Ba2GeO4 (P2_1/c) / r2SCAN / mean Bader charge (Ba): 1.60 e / mean Bader charge (Ge): 2.35 e / mean Bader charge (O): -1.39 e
RaLa3Ni2O8 (Amm2) / r2SCAN+U / mean Bader charge (Ra): 1.56 e / mean Bader charge (La): 2.12 e / mean Bader charge (Ni): 1.34 e / mean Bader charge (O): -1.32 e